Computed values

Calculations on the reaction Ru(dmbd)(CO)3* → Ru(CO)3* + dmbd* on Ru(0001) precovered with 3.8 NH per nm² (1.59 nm² cell, dmbd: 2,3-dimethylbutadiene) with harmonic transition-state theory on optB88-vdW//rev-vdW-DF2 (remark: the same calculation in rev-vdW-DF2 missed its lab check on clean surfaces' barriers; a ligand is bound by another atom than usual; a lower path may have been missed; only an estimate, as no saddle converged; may be too fast, as any rise to the separated fragments isn't counted) yield a log10(k_1/s⁻¹), forward step, T = 200 °C of -5.0, a log10(k_1/s⁻¹), forward step, T = 300 °C of -1.8 and a log10(k_1/s⁻¹), forward step, T = 400 °C of 0.5.

Calculations on the reaction Rh(EtCp)(cod)* → Rh(cyclo[CCH2CH2CHCHCH2CH2CH])(EtCp)* + H* on Rh(211) precovered with 7.9 O per nm² (1.78 nm² cell, cod: 1,5-cyclooctadiene) with harmonic transition-state theory on rev-vdW-DF2 (remark: this method missed its lab check on clean surfaces' barriers; the layer rearranges into a higher form than its reference, and a lower one may exist; may be too fast, as any rise to the separated fragments isn't counted) yield a log10(k_1/s⁻¹), forward step, T = 200 °C of 4.8, a log10(k_1/s⁻¹), forward step, T = 300 °C of 6.0, a log10(k_1/s⁻¹), forward step, T = 400 °C of 7.0 and a decadic logarithm of the reactive sticking coefficient at 300 °C in the absence of blocking by the layer of -0.1.